Within PBE+D3(BJ), PSeS in C2/m is found to have a directionally averaged hole effective mass (harmonic mean) of 0.271 m0.